crystal; symmetry; method; remark; result
Dy2 La1 Rb3 Te6; C2/m, no. 12; hybrid DFT (HSE06); 4f levels left out; calculated electronic band gap 2.05 eV
La1 P1 Pd2 Pt1; P4/nmm, no. 129; DFT (r2SCAN); -; "ε″ (interband, 0.5 eV) 35; ε″ (interband, 0.75 eV) 56; ε″ (interband, 1 eV) 33; ε″ (interband, 1.25 eV) 22; ε″ (interband, 1.5 eV) 20; ε″ (interband, 2 eV) 13"
Ga1 Mg6 Sn2; Immm, no. 71; DFT (r2SCAN); -; "bandwidth of hyperbolic dispersion 0.00 eV; ⟨ε2^inter⟩ (800–2500 nm) 5.1"
Ni1 Rh2 Sn1; I4/mmm, no. 139; DFT (r2SCAN); -; "modulus of the Rh atomic spin moment with SO coupling 0.32 Bohr magnetons; modulus of the Ni atomic spin moment with SO coupling 0.97 Bohr magnetons; total spin magnetization with SOC 1.50 μB per formula unit"
Mn4 S8 Sn1; R-3m, no. 166; DFT (r2SCAN); -; "magnetization 0.61 T; degree of spin polarisation at the Fermi energy 96 %"
Ag3 Ga8 In3; Immm, no. 71; DFT (r2SCAN); -; "color coordinate L* 92; a* (CIELAB colour) 0.00; colour coordinate b* 0.00; C* (CIELAB color) 0.00"
Cs4CeF7; C2/m; r2SCAN+U; -; enthalpy of formation -3.37 eV atom⁻¹
CsHgScBr6; P312; r2SCAN+rVV10; -; "Cs 5p electron count per atom (filled states) 6.0; band center ε_5p − E_VBM of occupied Cs states -6.74 eV; Hg 5d electron count per atom (filled states) 10; band center ε_5d − E_VBM of occupied Hg states -5.36 eV; Sc 3d electron count per atom (filled states) 1.5; Br 4p electron count per atom (filled states) 5.5"